Computed values

GeSi3 [C2/m, monoclinic], +0.75% strain applied along the [100] axis; MACE-MPA-0 (machine-learned potential); energy relative to the unstrained cell 0.518 meV/atom; uniaxial stress, positive in tension 1.054 GPa